{"formula": "hydroxylated (101) surface of α-cristobalite SiO2 with 4.9 single silanol groups nm⁻²", "case": "etch step (*O)SiF3 + HF(g) + H2O(g) → *OH + H2O(g) + SiF4(g) (HF breaking the last Si-O back bond, with H2O as the proton's relay; once the site has reacted with 2 HF), 1.63 nm² cell", "xc": "transition-state theory on ωB97M-V//r2SCAN+rVV10 with a CCSD(T) cluster correction", "remark": "r2SCAN+rVV10 missed its lab check on barriers; the products lie above the transition state; this method's largest rise lies between other states", "log10 of the rate constant (s⁻¹) from an intermediate at 25 °C": -0.8, "log10 of the rate constant (s⁻¹) from an intermediate at 250 °C": 5.0, "log10 of the rate constant (s⁻¹) from an intermediate at 600 °C": 8.1}